First-principles data

formula; system; theory; r_min(Si–Cu), charge state q = -1 [Å]; displacement of Si from the lattice site in charge state -1 [Å]; r_min(Si–Cu), charge state q = -2 [Å]; displacement of Si from the lattice site in charge state -2 [Å]
cuprite Cu2O; Si_O defect; r2SCAN; 2.19; 0.44; 2.19; 0.27